First-principles data

ordered ZrS0.5Se1.5, isolated sheet, on the lattice of Mo2SSe3
functional: DFT (PBEsol)
work function: 5.25 eV